We ran r2SCAN+rVV10 on Cs2Rb2NCl (Pm) and found that its calculated band gap is 0.0 eV.